Computed values

TlScO2 (R-3m) was studied in DFT (r2SCAN) (remark: without LO-TO splitting), where its highest Γ-point phonon frequency equals 516 cm-1.

Within hybrid DFT (HSE06), InAl(BO3)2 (R-3) (remark: without LO-TO splitting) is found to have a highest Γ-point phonon frequency of 1277 cm-1.